HSE gives NaLiCeCl6 (P-31c) a theoretical smallest direct gap of 3.18 eV and a bandgap calculated with spin–orbit coupling (SOC) of 3.09 eV. HSE predicts that C4H4ClN3 (Cmce, No. 64) has a theoretical smallest direct gap of 3.39 eV and a bandgap calculated with spin–orbit coupling (SOC) of 3.39 eV. HSE gives Rb2Er2PaS6 (rubidium erbium protactinium sulfide) (C2/m, No. 12) (remark: 4f levels left out) a theoretical smallest direct gap of 2.00 eV. HSE gives CuNiSbS3 (P212121, No. 19) a theoretical smallest direct gap of 1.42 eV, a bandgap calculated with spin–orbit coupling (SOC) of 1.40 eV and a theoretical lowest direct bandgap including spin-orbit interaction of 1.40 eV. HSE predicts that Tl2PdICl3 (Amm2) has a theoretical smallest direct gap of 2.05 eV, a bandgap calculated with spin–orbit coupling (SOC) of 1.52 eV and a theoretical lowest direct bandgap including spin-orbit interaction of 1.86 eV. HSE gives Rb2BaPaSe4 (rubidium barium protactinium selenide) (P2/m, No. 10) a theoretical smallest direct gap of 2.32 eV. HSE predicts that Sr2CePuN4 (strontium cerium plutonium nitride) (P2/m, No. 10) has a theoretical smallest direct gap of 1.35 eV. HSE predicts that KPuSn2F8 (potassium plutonium tin fluoride) (P-1, No. 2) has a theoretical smallest direct gap of 3.65 eV. HSE predicts that SrCeCu2Si2 (strontium cerium copper silicide) (P-3m1, No. 164) has a theoretical smallest direct gap of 0.45 eV and a bandgap calculated with spin–orbit coupling (SOC) of 0.00 eV. HSE gives BaCr6S8 (R-3) a theoretical smallest direct gap of 0.74 eV. HSE predicts that RaGd2PdO5 (radium gadolinium palladium oxide) (P4/mbm, No. 127) has a theoretical smallest direct gap of 3.96 eV and a bandgap calculated with spin–orbit coupling (SOC) of 3.84 eV. HSE gives KYP4O12 (P21) a theoretical smallest direct gap of 7.47 eV and a bandgap calculated with spin–orbit coupling (SOC) of 7.44 eV.